Calculated properties

## TaF3 adsorbed on the N-terminated (10-11) surface of ε-TaN
rev-vdW-DF2 results
shortest interfacial Ta–N bond, adsorbate Ta to surface N: 1.99 Å
d_min(Ta_ads-Ta_surf): 2.85 Å
shortest interfacial F–Ta bond, adsorbate F to surface Ta: 2.06 Å
longest tantalum-fluorine bond length in the adsorbate: 2.13 Å